Calculated properties

| Crystal | Case | Functional | Remark | Result |
|---|---|---|---|---|
| a free-standing (0001) film of 3 cation layers cut from wurtzite (P63mc) AlN | 2×2 cell, with 3 × (OH⁻ added on the positive face and H⁺ added on the negative face) per 33 Å² cell | HSE06 on r2SCAN+rVV10 geometries | not checked against measurements; sensitive to the arrangement of H | E_vac(P+ face) − E_vac(P− face) 0.85 eV |
| a free-standing (101) film of 8 cation layers cut from polar orthorhombic (Pca21) ZrO2 | polar axis c, with 1 × (NH2⁻ added on the positive face and H⁺ added on the negative face) per 37 Å² cell | r2SCAN+rVV10 | not checked against measurements; sensitive to the arrangement of H | E_vac(P+ face) − E_vac(P− face) 0.17 eV; ionisation energy minus that of the adsorbate-free film (taken from the bulk valence band edge, mean of both sides) -0.53 eV |
| isolated slab with 2 metal-atom layers built from bulk ferroelectric Pca21 Hf0.5Zr0.5O2 in the (001) orientation | [001] polar axis, Hf and Zr on alternating atomic planes, adsorption of 2 H2O per face plus transfer of 1 H⁺ from the positive to the negative face in each 26 Å² cell | LDA on r2SCAN+rVV10 geometries | not checked against measurements; sensitive to the arrangement of H | E_vac(P+ face) − E_vac(P− face) -0.17 eV |
| isolated slab with 5 metal-atom layers built from bulk ferroelectric Pca21 HfO2 in the (111) orientation | polar c axis, 1×2 supercell, 3 OH⁻ adsorbed on the positive surface and as many H⁺ on the negative surface per 90 Å² cell | LDA on r2SCAN+rVV10 geometries | not checked against measurements; sensitive to the arrangement of H | E_vac(P+ face) − E_vac(P− face) 0.76 eV |
| wurtzite GaN (0001) slab model (space group P63mc, 10 cation layers, no substrate) | (2×2) surface cell, OH⁻ on the positive face and H⁺ on the negative face, 3 of each added per 35 Å² | PBEsol on r2SCAN+rVV10 geometries | not checked against measurements; sensitive to the arrangement of H | E_vac(P+ face) − E_vac(P− face) 3.00 eV |